Calculated properties

Formula	System	Theory	Remark	Result
Si0.5Ge0.5(100)-2×1 with one H saturating the dangling bond of each dimer atom	etch step (*Ge)2(*SiH)GeH + Br(g) → (*Ge)2(*SiH)Ge• + HBr(g) (Br• taking H), in-plane cell area of 1.22 nm²	HSE06-D3(BJ)//r2SCAN+rVV10 with a ωB97M-V cluster correction	r2SCAN+rVV10 missed its lab check on barriers; no saddle was found; one random arrangement of the alloy; semilocal DFT tends to lower or remove radicals' barriers	effective barrier (largest energy rise from an earlier to a later state along the pathway, including desorption) 0.19 eV
migration of the N atom deeper into Rh at its (111) surface	N areal density 1.8 nm⁻², initial state: most stable surface site, final state: most stable subsurface site no deeper than 2.15 Å	r2SCAN+rVV10 on rescaled rev-vdW-DF2 geometries	the slab may have a lower magnetic state	overall activation energy (no ZPE) 1.49 eV
Ti(0001) with its terrace covered by 5.1 Cl per nm²	etch step *TiCl + *Cl → TiCl2(g) (the Ti is an adatom, and takes Cl from the terrace), cell area 1.19 nm²	rev-vdW-DF2//r2SCAN+rVV10	not checked against measurements; its electronic state is in doubt; r2SCAN+rVV10's magnetism here may be an artefact; the open-shell product is less sure; the saddle may be that of another motion	overall activation energy with desorption included, taken as the largest climb from any state to a later one 5.00 eV
(0001) surface of β-Si3N4 covered by 6.0 NH2 and 6.0 NH per nm²	reaction N-H* + MoCl5 → N-MoCl4* + HCl (first ligand exchange), surface supercell of 1.50 nm²	HSE06-D3(BJ)//r2SCAN+rVV10	r2SCAN+rVV10 missed its lab check on barriers; a lower path may exist; includes a rearrangement after desorption	overall reaction barrier, maximum energy rise from any state to a subsequent state, including product desorption 0.29 eV